First-principles data

| Compound | Symmetry | System | Theory | Remark | Result |
|---|---|---|---|---|---|
| Nb single atom on suspended monolayer h-BN containing a four-atom vacancy cluster (B + 3 nearest neighbours) | - | - | r²SCAN+rVV10 | this method missed its lab check | binding energy (at its deepest site, against the free atom, positive if bound) 3.17 eV; energy relative to bulk Nb (at its deepest site) 3.59 eV; energy relative to an adatom on the pristine sheet (at its deepest site) -2.24 eV |
| Cu | No. 225 | interstitial-substitutional N-S pair (S on the Cu site), 108-site supercell, 3.97 Å apart, sharing 1 host neighbour, N beside 6 Cu | r2SCAN | not checked against measurements; may not be converged with the k-mesh | binding energy (positive if they attract) -0.030 eV |
| 1H-MoS₂ monolayer, free-standing, with one top-side S point vacancy and one Sr atom | - | - | HSE06+rVV10 on r²SCAN+rVV10 geometries | the same calculation in r2SCAN+rVV10 missed its lab check | binding energy (at its deepest site, against the free atom, positive if bound) 4.48 eV; energy relative to an adatom on the pristine sheet (at its deepest site) -2.84 eV |
| Al2 Cu1 | No. 140 | Ti–Ti solute pair (both atoms on Al lattice sites), θ phase structure, 96-site supercell, 3.37 Å apart, on lattice sites 3.19 Å apart, sharing 4 host neighbours | PBEsol on rescaled r²SCAN geometries | not checked against measurements; may not be converged with the k-mesh | binding energy (positive if they attract) 0.061 eV |
| one H atom on free-standing pristine hexagonal bilayer SiO2 | - | - | HSE06-D3(BJ) on r²SCAN+rVV10 geometries | barely checked against measurements | binding energy (at its deepest site, against the free atom, positive if bound) 0.10 eV; energy relative to ½ H2 (at its deepest site) 2.16 eV |
| lone tin adatom on suspended monolayer 1H-WS₂ with one oxygen dopant replacing an S atom of the upper face | - | - | rev-vdW-DF2 on r²SCAN+rVV10 geometries | the same calculation in r2SCAN+rVV10 missed its lab check | binding energy (at its deepest site, against the free atom, positive if bound) 1.10 eV; energy relative to the free atom (at the transition state for passing through) 5.69 eV; energy relative to an adatom on the pristine sheet (at its deepest site) -0.07 eV; energy relative to an adatom on the pristine sheet (at the transition state for passing through) 6.72 eV |
| Al | Fm-3m | Co-O pair (Co on Al's site and interstitial O), 108-site supercell, 3.37 Å apart, sharing 2 host neighbours, O beside 4 Al | r2SCAN | not checked against measurements; too high if the lone guest has a lower state with a moment; may not be converged with the k-mesh | binding energy (positive if they attract) 0.037 eV |
| single Li atom on suspended 1H-MoS₂ monolayer with a 21.8° 5-7 tilt grain boundary having Mo-Mo bonds | - | - | HSE06+rVV10 on r²SCAN+rVV10 geometries | the same calculation in r2SCAN+rVV10 missed its lab check | binding energy (at its deepest site, against the free atom, positive if bound) 3.44 eV; energy relative to the free atom (at the transition state for passing through) -1.38 eV; energy relative to an adatom on the pristine sheet (at its deepest site) -1.51 eV; energy relative to an adatom on the pristine sheet (at the transition state for passing through) 0.55 eV |
| one Cs atom on free-standing monolayer h-BN with a four-atom hole (one B and its three neighbours) | - | - | HSE06+rVV10 on r²SCAN+rVV10 geometries | the same calculation in r2SCAN+rVV10 missed its lab check | binding energy (at its deepest site, against the free atom, positive if bound) 0.90 eV; energy relative to the free atom (at the transition state for passing through) 5.62 eV; energy relative to an adatom on the pristine sheet (at its deepest site) -0.62 eV; energy relative to an adatom on the pristine sheet (at the transition state for passing through) 5.90 eV |
| Cr adatom on a free-standing 1T-PtS₂ monolayer with a nearest-neighbour S divacancy across the layer, one vacancy in the top and one in the bottom face | - | - | RPBE on r²SCAN+rVV10 geometries | the same calculation in r2SCAN+rVV10 missed its lab check; the empty opening is metastable; a lower state that displaces an atom of the sheet isn't counted | binding energy (at its deepest site, against the free atom, positive if bound) 3.12 eV; energy relative to an adatom on the pristine sheet (at its deepest site) -1.78 eV |
| Li adatom on free-standing 1L 1H-TaS₂ with one V_Ta point defect | - | - | RPBE on rev-vdW-DF2 geometries | the same calculation in r2SCAN+rVV10 missed its lab check | binding energy (at its deepest site, against the free atom, positive if bound) 3.96 eV; energy relative to the free atom (at the transition state for passing through) -3.26 eV; energy relative to an adatom on the pristine sheet (at its deepest site) -0.69 eV; energy relative to an adatom on the pristine sheet (at the transition state for passing through) 0.00 eV |
| one Pd atom on free-standing graphene with a single C vacancy whose 3 rim atoms are replaced by N | - | - | HSE06+rVV10 on r²SCAN+rVV10 geometries | the same calculation in r2SCAN+rVV10 missed its lab check | binding energy (at its deepest site, against the free atom, positive if bound) 2.59 eV; energy relative to the free atom (at the transition state for passing through) 0.48 eV; energy relative to an adatom on the pristine sheet (at its deepest site) -1.40 eV; energy relative to an adatom on the pristine sheet (at the transition state for passing through) 1.67 eV |
| single Cs atom on suspended graphene with a one-ring pore (six C atoms removed) and O substituted at its 6 rim sites | - | - | rev-vdW-DF2 on r²SCAN+rVV10 geometries | the same calculation in r2SCAN+rVV10 missed its lab check | binding energy (at its deepest site, against the free atom, positive if bound) 2.13 eV; energy relative to the free atom (at the transition state for passing through) -1.78 eV; energy relative to an adatom on the pristine sheet (at its deepest site) -0.60 eV; energy relative to an adatom on the pristine sheet (at the transition state for passing through) -0.25 eV |
| 1H-MoSe₂ monolayer, free-standing, with one top-side Se point vacancy and one Fe atom | - | - | HSE06+rVV10 on r²SCAN+rVV10 geometries | the same calculation in r2SCAN+rVV10 missed its lab check | binding energy (at its deepest site, against the free atom, positive if bound) 3.54 eV; energy relative to the free atom (at the transition state for passing through) -1.10 eV; energy relative to an adatom on the pristine sheet (at its deepest site) -2.81 eV; energy relative to an adatom on the pristine sheet (at the transition state for passing through) -0.37 eV |
| one Na atom on free-standing monolayer 1H-MoS2 with a 21.8° tilt boundary of pentagons and heptagons, with Mo-Mo bonds | - | - | rev-vdW-DF2 on r²SCAN+rVV10 geometries | the same calculation in r2SCAN+rVV10 missed its lab check | binding energy (at its deepest site, against the free atom, positive if bound) 2.57 eV; energy relative to the free atom (at the transition state for passing through) 2.14 eV; energy relative to an adatom on the pristine sheet (at its deepest site) -1.39 eV; energy relative to an adatom on the pristine sheet (at the transition state for passing through) 3.32 eV |
| 1T-SnS₂ monolayer, free-standing, with one top-side S point vacancy and one Mo atom | - | - | rev-vdW-DF2 on r²SCAN+rVV10 geometries | the same calculation in r2SCAN+rVV10 missed its lab check; may not be converged | binding energy (at its deepest site, against the free atom, positive if bound) 6.96 eV; energy relative to an adatom on the pristine sheet (at its deepest site) -2.22 eV |
| one Rh atom on free-standing graphene with a six-atom hole (one ring) whose 6 rim atoms are replaced by N | - | - | HSE06+rVV10 on r²SCAN+rVV10 geometries | the same calculation in r2SCAN+rVV10 missed its lab check | binding energy (at its deepest site, against the free atom, positive if bound) 4.08 eV; energy relative to an adatom on the pristine sheet (at its deepest site) -2.81 eV |
| one Cu atom on free-standing monolayer 1T-TiS2 with one S vacancy in the upper face | - | - | RPBE on r²SCAN+rVV10 geometries | the same calculation in r2SCAN+rVV10 missed its lab check | binding energy (at its deepest site, against the free atom, positive if bound) 2.35 eV; energy relative to the free atom (at the transition state for passing through) -0.96 eV; energy relative to an adatom on the pristine sheet (at its deepest site) 0.20 eV; energy relative to an adatom on the pristine sheet (at the transition state for passing through) 1.59 eV |
| isolated Al atom on unsupported graphene with a carbon divacancy | - | - | r²SCAN+rVV10 | this method missed its lab check | binding energy (at its deepest site, against the free atom, positive if bound) 5.77 eV; energy relative to the free atom (at the transition state for passing through) -2.01 eV; energy relative to bulk Al (at its deepest site) -2.03 eV; energy relative to bulk Al (at the transition state for passing through) 1.73 eV; energy relative to an adatom on the pristine sheet (at its deepest site) -4.69 eV; energy relative to an adatom on the pristine sheet (at the transition state for passing through) -0.93 eV |
| one W atom on free-standing graphene with a hexavacancy (one ring removed) | - | - | HSE06+rVV10 on r²SCAN+rVV10 geometries | the same calculation in r2SCAN+rVV10 missed its lab check | binding energy (at its deepest site, against the free atom, positive if bound) 8.92 eV; energy relative to an adatom on the pristine sheet (at its deepest site) -8.37 eV |
| single Sb atom on suspended graphene with a one-ring pore (six C atoms removed) and N substituted at its 6 rim sites | - | - | r²SCAN+rVV10 | this method missed its lab check | binding energy (at its deepest site, against the free atom, positive if bound) 3.77 eV; energy relative to bulk Sb (at its deepest site) -0.98 eV; energy relative to an adatom on the pristine sheet (at its deepest site) -3.60 eV |
| 1T-PtS₂ monolayer, free-standing, with one top-side S point vacancy and one In atom | - | - | RPBE on r²SCAN+rVV10 geometries | the same calculation in r2SCAN+rVV10 missed its lab check | binding energy (at its deepest site, against the free atom, positive if bound) 1.96 eV; energy relative to the free atom (at the transition state for passing through) 0.59 eV; energy relative to an adatom on the pristine sheet (at its deepest site) -0.99 eV; energy relative to an adatom on the pristine sheet (at the transition state for passing through) 1.55 eV |
| Mg (single atom) / free-standing pristine 1L 1T-SnS₂ | - | - | r²SCAN+rVV10 | this method missed its lab check | binding energy (at its deepest site, against the free atom, positive if bound) 2.35 eV; energy relative to bulk Mg (at its deepest site) -0.53 eV |
| one V atom adsorbed on free-standing monolayer graphene with a pentagon-heptagon grain boundary of tilt angle 21.8° | - | - | HSE06+rVV10 on r²SCAN+rVV10 geometries | the same calculation in r2SCAN+rVV10 missed its lab check | binding energy (at its deepest site, against the free atom, positive if bound) 1.68 eV; energy relative to the free atom (at the transition state for passing through) 3.51 eV; energy relative to an adatom on the pristine sheet (at its deepest site) -0.92 eV; energy relative to an adatom on the pristine sheet (at the transition state for passing through) 4.27 eV |